Simulation summary

cubic InP (F-43m), Au<sub>In</sub> center, energetically preferred configuration in each charge state
functional: DD-r2SCAN
(−/2−) level relative to the valence band maximum: 0.90 eV
rate of change with pressure of E<sub>T</sub> − E<sub>V</sub> for the (-1/-2) level: 12 meV/GPa
shift per unit pressure of the (-1/-2) trap depth measured from the conduction band edge, E<sub>C</sub> − E<sub>T</sub>: 76 meV/GPa

anatase TiO2 (I41/amd), Ni on Ti's site, net spin 2 μB at charge +2 and 1 μB at charge +1
functional: DFT (r2SCAN)
remark: the same atoms are lower as another defect; one charge would lose its carrier to a band; the host itself traps this carrier about as well; this method missed its lab check
(2+/+) level relative to the valence band maximum: -0.02 eV
(2+/+) level's depth below the conduction band minimum: 2.55 eV